Within r2SCAN+rVV10, MoOCl4 adsorbed on bare W(110) (coverage 0.88 per nm², reacted: split into MoCl2 (on W), O (on W) and 2 × Cl (on W), 1 Mo-O and 2 Mo-Cl bonds opened) is found to have a nonlocal correlation contribution to the adsorption energy (dispersion) of -0.94 eV.

SiF2 adsorbate on a clean TiO2(101) substrate (anatase phase) (molecular adsorbate, areal density 0.86 nm⁻²) was studied in r2SCAN+rVV10 (remark: the gap nearly closes, so it's sensitive to the cell and method), where its nonlocal correlation contribution to the adsorption energy (dispersion) equals -0.24 eV, its ΔZPVE upon adsorption equals 0.12 eV and its ω_max of the adsorbate (harmonic) equals 958 cm⁻¹.

Within r2SCAN+rVV10, atomic H on clean non-crystalline InGaZnO4 (surface coverage 0.86 /nm²) (remark: a self-trapped state could be lower; the gap nearly closes, so it's sensitive to the cell and method; one small patch, and a learned potential made the glass) is found to have a nonlocal correlation contribution to the adsorption energy (dispersion) of -0.08 eV, a ΔZPVE upon adsorption of 0.32 eV and an ω_max of the adsorbate (harmonic) of 3323 cm⁻¹.

SiH2I2 on clean Rh(111) (coverage 1.01 per nm², reacted: split into SiH (on Rh), H (on Rh) and 2 × I (on Rh), 1 Si-H and 2 I-Si bonds opened) was studied in r2SCAN+rVV10, where its nonlocal correlation contribution to the adsorption energy (dispersion) equals -0.84 eV.

Hf(NMe2)4 adsorbed on hydroxylated rutile SnO2(110), with 4.7 terminal OH and 4.7 bridging OH per nm² (molecular adsorbate, areal density 0.78 nm⁻²) was studied in r2SCAN+rVV10 (remark: the gap nearly closes, so it's sensitive to the cell and method; at best metastable, as a reacted form is lower in r2SCAN+rVV10), where its nonlocal correlation contribution to the adsorption energy (dispersion) equals -0.76 eV.

GeCl4 on clean Co(0001) (coverage 1.19 per nm², reacted: split into Ge (on Co) and 4 × Cl (on Co), 4 Ge-Cl bonds opened) was studied in r2SCAN+rVV10, where its nonlocal correlation contribution to the adsorption energy (dispersion) equals -0.86 eV.

Within r2SCAN+rVV10, ZnEt2 adsorbed on bare Ir(111) (coverage 0.98 per nm², reacted: split into ZnC2H5 (on Ir) and C2H5 (on Ir), 1 Zn-C bond opened) is found to have a nonlocal correlation contribution to the adsorption energy (dispersion) of -0.64 eV.

HF adsorbed on bare monoclinic HfO2(001) (coverage 0.95 per nm², reacted: split into F (on Hf) and H (on O), 1 F-H bond opened) was studied in r2SCAN+rVV10 (remark: the surface is metastable, as it has a lower form), where its nonlocal correlation contribution to the adsorption energy (dispersion) equals -0.11 eV.

CF2 adsorbed on hydroxylated bixbyite In2O3(111) with 3.4 × 10¹⁴ bridging OH per cm² (molecular adsorbate, areal density 0.56 nm⁻²) was studied in r2SCAN+rVV10 (remark: electrons probably enter the slab's conduction band, so it's sensitive to the cell and method; a lower structure may have been missed; a bond of the surface opens), where its nonlocal correlation contribution to the adsorption energy (dispersion) equals -0.21 eV, its ΔZPVE upon adsorption equals 0.15 eV and its ω_max of the adsorbate (harmonic) equals 1198 cm⁻¹.

Within r2SCAN+rVV10, F2 adsorbed on Si(110), with one H on each top Si atom (coverage 0.80 per nm², reacted: split into 2 × F (on Si), 1 F-F bond opened) is found to have a nonlocal correlation contribution to the adsorption energy (dispersion) of -0.05 eV.

Within r2SCAN+rVV10, PCl3 adsorbed on bare Mo(110) (coverage 0.89 per nm², reacted: split into P (on Mo) and 3 × Cl (on Mo), 3 P-Cl bonds opened) is found to have a nonlocal correlation contribution to the adsorption energy (dispersion) of -0.65 eV.

Within r2SCAN+rVV10, F2 on clean Cu(111) (coverage 1.14 per nm², reacted: split into 2 × F (on Cu), 1 F-F bond opened) is found to have a nonlocal correlation contribution to the adsorption energy (dispersion) of -0.16 eV.